Q: What does HSE06 hybrid DFT give for the complex formed by a lattice vacancy and substitutional boron (V_Si–B_Si) in Si (remark: shallow levels aren't counted)?
A: The highest stable charge state is 1 e and the lowest stable net charge is -1 e.

Q: What does HSE06 hybrid DFT give for Fe on Mg's site in Cu2MgSiTe4 (space group I-42m)?
A: The (0/−) charge transition level above the VBM is 1.49 eV and the (0/−) charge transition level below the CBM is 0.07 eV.